Calculated properties

r2SCAN on r2SCAN+rVV10 geometries run on surface-hydroxylated m-HfO2(-111) (2.3 OH_t and 2.3 OH_br per nm²), surface O atom (bonded to 3 Hf, and to Zn of the adsorbate; 1.4 Å below the adsorbate-free surface's top heavy atom) beside intact adsorbed ZnMe2, adsorption density 0.76 nm⁻² finished: Bader atomic charge q(O) in the electronic ground state = -1.35 e, O Bader charge (core-hole state, incl. hole charge) = -0.83 e
r2SCAN+rVV10 run on near-interface Al-O bond (regular, non-defective) in the Al2O3/InAs(001) stack with the In-terminated substrate, 2.4 Å into the amorphous Al2O3 from interface 1, the upper cation-terminated (001) face of InAs against Al2O3, total charge 0, reaction: among the atoms of Al-O + H2, a step that breaks O-Al, O-Al, Al-O, Al-O, Al-O, Al-O and H-H and forms In-H, Al-O, Al-O, O-Al and O-H (remark: one path at one site in one model; not checked against measurements) finished: ΔE = E_final − E_initial = 0.15 eV
HSE06//r2SCAN+rVV10 run on AlN(0001), with OH on three in four of the top Al atoms and H2O on the rest, after adsorbing 6.0 HF per nm², removal of one surface atom as AlF3(g), 1.00 nm² cell (remark: not checked against measurements; a rebuilt layer, which a real surface needn't reach; an upper bound; the polar slab has an unscreened field; the starting surface has a lower form) finished: energy required for removal at the least strongly held site found, any ligands being taken from the surface = 3.74 eV
HSE06 run on 4H-SiC [P63mc], Cl on C's site next to P on Si's site, 4H polytype, charge +1, spin 1/2, on the hexagonal site of C and the hexagonal site of Si, about Cs symmetry, nucleus: Si with 3 C at 1.83 Å and 1 Cl at 2.46 Å, with the most spin finished: net unpaired spin inside the atomic Voronoi polyhedron = 0.304 electrons, site-projected net spin of s character (PAW sphere) = 0.013 electrons, p-projected spin magnetization within the atom's PAW sphere = 0.128 electrons, atomic d spin population ρd (PAW sphere) = 0.013 electrons
DD-PBE0 on HSE06 geometries run on baddeleyite (zirconia), pair made of Hf replacing Zr and Si replacing Zr, charge -1, spin 1/2, about C1 symmetry, nucleus: Si with 3 O at 1.66 to 1.69 Å, part of the defect and with the most spin (remark: the isotropic part lacks core polarization) finished: ²⁹Si isotropic hf coupling (Axx + Ayy + Azz)/3 = -1624 MHz, ²⁹Si dipolar hyperfine coupling T (A∥ = a_iso + 2T) = -59.9 MHz
HISS run on vacant Ge site near the boundary between GeO2 and a Ge(001) substrate, Ge side of interface 1, 5.1 Å in, site bound to 4 Ge (remark: one site in one model; a nearby site is lower; a lower state of another sort isn't counted; not converged with the cell's size; the same calculation in HSE06 missed its lab check) finished: disproportionation energy U_eff for 2 D^q → D^(q+1) + D^(q−1), q = -3 = 0.29 eV
PBE0-D3(BJ)//ωB97X-D3(BJ) run on the gas-phase protolysis SiH(CH3)3 + CH3SH → SiH(CH3)2(SCH3) + CH4 (remark: the same calculation in ωB97M-V missed its lab check on activation energies) finished: activation enthalpy at 298 K relative to the separated reactants on the singlet surface = 195.4 kJ/mol
optB88-vdW//rev-vdW-DF2 run on the reaction N2H4* → 2 NH2* on Rh(211) precovered with 1.7 (Cp) per nm², 1.78 nm² cell (remark: not checked against measurements; the search may have missed a lower arrangement of the layer) finished: ΔE_rxn (species adsorbed separately) = -2.27 eV
r2SCAN+rVV10 run on α-cristobalite SiO2(101) with 4.9 single silanols per nm², band of the O-H stretch of hydrogen-bonded OH bonded to Si (the higher in wavenumber of 2 such; one mode per cell) at the reacting site after the step O-Ru(EtCp)* + N2H4 → O-Ru(NHNH2)* + EtCpH (earlier: Ru(EtCp)(dmpd) binds at O-H and loses dmpd as Hdmpd; dmpd = 2,4-dimethylpentadienyl), 1.6 nm² cell (remark: the product may have lower forms) finished: bond length averaged over the stretching bonds = 0.977 Å, Cartesian force constant of the bonded pair projected onto the bond axis = 43.0 eV/Å², hydrogen-bonded H···O separation = 1.99 Å
r²SCAN run on amorphous Ga-Zn oxide (Ga:Zn = 2:1), Ga atom (bonded to 4 O; 2.46 Å from the defect) at interstitial H (charge -1; as a hydroxyl; nearest metals Ga at 2.5 Å, Zn at 2.5 Å, Zn at 2.5 Å, Zn at 2.6 Å and Ga at 2.7 Å) (remark: such values missed their lab check; a learned potential made the glass; metals trap two of the electrons; includes a lasting rearrangement of the glass; the sign means little, as η is near 1) finished: nuclear quadrupole coupling constant C_Q of ⁷¹Ga = -11.9 MHz, EFG asymmetry parameter η = 0.93
ωB97M-V//ωB97X-D3(BJ) run on gas-phase ion-pair formation e⁻ + GeCl3(SMe) → GeCl3⁻ + SMe⁺ (rearranged) + e⁻ (remark: not checked against measurements) finished: thermochemical threshold at 0 K = 7.01 eV
r2SCAN+rVV10 run on lone Mo adatom on 3% biaxially compressed Au(111) (remark: the adatom is metastable, as it's lower once it enters or rearranges the surface) finished: d_min(adatom–Au) at the lowest-energy adsorption site = 2.74 Å, vertical adatom height in the most favourable adsorption site, referenced to the clean surface's outermost atom = 2.13 Å, net Bader charge at the lowest-energy adsorption site = 0.70 e, adatom local spin magnetic moment, magnitude, by Hirshfeld analysis at the energetically most favorable site = 4.22 Bohr magnetons
r2SCAN + T-matrix and Boltzmann transport run on BN (boron nitride) [F-43m], interstitial Mo, neutral point defects, number density 1·10²⁰ cm⁻³ (remark: this method missed its lab check) finished: κ_lat(200 K) = 252 W/(m K), κ_lat(400 K) = 161 W/(m K), κ_lat(600 K) = 149 W/(m K)
G0W0@ωB97X-D3(BJ)//ωB97X-D3(BJ) run on gaseous SiMe3(O2CH), name: (formato)trimethylsilane finished: BE of occupied level 1 (levels counted from the highest, degeneracies grouped) = 10.9 eV, BE of occupied level 2 (levels counted from the highest, degeneracies grouped) = 11.0 eV, BE of occupied level 3 (levels counted from the highest, degeneracies grouped) = 11.3 eV, BE of occupied level 4 (levels counted from the highest, degeneracies grouped) = 12.2 eV, BE of occupied level 5 (levels counted from the highest, degeneracies grouped) = 12.8 eV, BE of occupied level 6 (levels counted from the highest, degeneracies grouped) = 13.9 eV
rev-vdW-DF2 on r2SCAN+rVV10 geometries run on amorphous-phase ZrSiO4, reaction Zr-O + NH3 → Zr-NH2 + H-O of one molecule with one Zr-O bond, averaged over 3 representative bonds (remark: the same calculation in r2SCAN+rVV10 missed its lab check on reaction energies; a learned potential made the glass; the search is unsure in glasses with a metal; at some sites the attacked bond doesn't fully break; at some sites it includes a lasting rearrangement of the glass) finished: reaction energy relative to the gas-phase molecule and the pristine glass (negative = exothermic) = 1.03 eV
RPBE//rev-vdW-DF2 run on Al(CH3)2Cl* → Al(CH3)Cl* + CH3* step on Al-terminated D0₂₃ ZrAl3(110) (remark: no saddle, as the path falls straight to the products; the top lies below the separated reactants or products) finished: activation energy along the proposed path, from the adsorbed reactant = -0.07 eV, top of the proposed energy profile, with the gas-phase reactant as the zero of energy = -0.67 eV
HISS run on 2 F added to a regular Si-Si bond near the interface of SiO2 on Si-strained Si0.5Ge0.5(001), 1.6 Å deep in Si0.5Ge0.5, measured from interface 1 (remark: one site in one model; not checked against measurements) finished: EB (positive = exothermic binding) from 2 atomic F, same charge +1 on both sides of the reaction = 9.97 eV
HSE06 run on H interstitial near the Si(001) interface with Si2N2O, 0.1 Å inside a-Si2N2O from interface 2, coordinated by 1 N (q = +1) or 1 Si (q = -1) (remark: one site in one model; its depth differs with its charge) finished: total spin moment in charge state +1 = 0.00 Bohr magnetons, H–N bond length, the shortest bond of the H atom, in charge state +1 = 1.025 Å, IAO atomic charge of H for the defect in charge state +1 = 0.33 e
RPBE//rev-vdW-DF2 run on reaction 2 [RuF5]2(g) + 16 SiH3Cl(g) → Ru4Si3(s) + 5 SiF4(g) + 8 SiCl2(g) + 24 H2(g) (remark: this method missed its lab check, putting depositions too far uphill) finished: ZPE-uncorrected reaction energy (electronic energies only) = -30.67 eV
PBEsol ΔSCF on r2SCAN+rVV10 geometries run on hydroxylated α-Al2O3(0001), with 15.3 bridging OH per nm², C atom (in a molecule with no bond to the surface; bonded to N and 3 C; one of 2 alike) of intact adsorbed W(NtBu)2(NMe2)2, coverage 0.73 per nm² (remark: its lab check passed, but had no case like this) finished: C 1s core ionization energy (relative to the vacuum level of the surface with no adsorbate, calibrated using one experimental peak) = 290.42 eV
HSE06 run on regular C-C bond with added 2 H near the interface of SiO2 on the polar faces of 4H-SiC (model 4), 1.1 Å from the SiO2/4H-SiC(0001) Si-face interface (interface 1), on the 4H-SiC side (remark: one site in one model) finished: peak single-atom spin from Hirshfeld population analysis, on C, in the -1 charge state = 0.53 Bohr magnetons
rev-vdW-DF2 run on gaseous In2(C4H7O3)2(Me)4 in the saturated vapor over solid In2(C4H7O3)2(Me)4 (C4H7O3 has SMILES COC(=O)C(C)[O-]), molecular crystal, space group P1, 1 formula unit per primitive cell (remark: this method missed its lab check on differences between like compounds; melting and decomposition are ignored; this method overstates metal-organics' vapor pressures, on average over tenfold; a very soft mode may overstate the entropy and pressure; this functional's sublimation energies depend on the pseudopotentials) finished: mole fraction at the temperature giving a vapor pressure of 1 Torr = 1
LAK + Landauer transport run on Ti occupying Ni sites at a symmetric tilt boundary in CsCl-type NiAl (Σ = 5, boundary plane (210), tilt axis [001]), solute coverage 2.73 atoms/nm² (remark: the same calculation in r2SCAN missed its lab check on pure metals' clean boundaries; may not be converged) finished: segregation-induced change in GB specific resistance = 0.637 fΩ m², AR = 1.49 fΩ m², mean electron reflectance = 60.1 %, area-normalized Landauer conductance = 0.4041 ×10¹⁵ S/m²
r2SCAN ΔSCF on r2SCAN+rVV10 geometries run on clean Ru(0001), C atom (bonded to 3 H and C) of intact adsorbed Pt(MeCp)Me3, adsorption density 0.99 nm⁻² (remark: not checked against measurements; partly dissociated, with a bond stretched by over 18%; at best metastable, as a reacted form is lower) finished: core-level C 1s binding-energy shift (relative to C bonded to 3 H and C in gaseous Pt(MeCp)Me3, after adding the adsorbate-free surface's work function) = -1.10 eV, initial-state part of the C 1s shift (relative to C bonded to 3 H and C in gaseous Pt(MeCp)Me3, after adding the adsorbate-free surface's work function) = 0.92 eV
G0W0@r2SCAN + r2SCAN relaxation energies run on orthorhombic perovskite lead zirconate [Pbam], As replacing O, 4e site, 2 Zr + 2 Pb neighbors, mean distance 2.33 Å (remark: the host's gap is unsure; not converged with the cell's size; not checked against measurements) finished: (5+/4+) CTL above the VBM = 1.98 eV
r²SCAN run on Al7BN8 [Cm], interstitial C, an ordered alloy finished: Bader charge of the C atom in charge state +1 = 0.03 e
HISS run on InGaZnO4 [P2/m], Li on Zn's site next to N on O's site, with its cations ordered, on the O site with 2 Ga + 2 Zn neighbours at a mean 1.99 Å, net spin 1 μB at charge +3 and 2 μB at charge +2, in a metastable form at charge +2 (remark: one charge is never the lowest (negative U); from an extrapolated curve; such values missed their lab check) finished: Franck–Condon energy EFC in final charge state +2, from the ground-state geometry of initial charge state +3 = 1.47 eV, Huang–Rhys factor in charge state +2, starting from the geometry of charge state +3 = 48
TASK run on interstitial H near the Al2O3/Al0.25Ga0.75N(0001) interface, 2.4 Å into the Al0.25Ga0.75N from interface 2, the N face, (000-1), of Al0.25Ga0.75N against Al2O3, bonded to 1 N at charge +1, bonded to 2 Al + 1 Ga at charge -1 (remark: one site in one model; the same calculation in HSE06 missed its lab check) finished: disproportionation energy U_eff for 2 D^q → D^(q+1) + D^(q−1), q = 0 = -2.88 eV
DD-RSH-CAM run on tetragonal perovskite lead titanate, Rh replacing Pb finished: emission bandwidth at 300 K for hole capture by a center of charge -1 = 0.50 eV
r2SCAN-D4//ωB97X-D3(BJ) run on the gas-phase dissociative ionization e⁻ + WCl5(thf) → WCl5 + THF⁺ + 2 e⁻, thf: tetrahydrofuran (remark: not checked against measurements) finished: thermochemical threshold at 0 K = 9.97 eV
HISS run on O interstitial near the amorphous HfO2/amorphous InGaZnO4 interface, depth 0.8 Å in a-HfO2 from interface 2, q = 0: 1 Hf, 1 In and 1 O neighbours, q = -2: 3 Hf and 1 In neighbours (remark: one site in one model; a metastable level in HSE06; the same calculation in HSE06 missed its lab check) finished: ε(0/-1) − E_VBM, a-InGaZnO4 = 3.04 eV
PBEsol run on clean Co(0001), band of the bend of NH bonded to C and two Co (mixed with the bend of CH bonded to two C; the highest in wavenumber of 3 such; one mode per cell) at the reacting site after the step aniline → NHPh* + H* (aniline dissociates at a bond to H), lateral cell size 0.8 nm² (remark: such values missed their lab check in r2SCAN+rVV10; the product may have lower forms) finished: ω_harm = 1098 cm^-1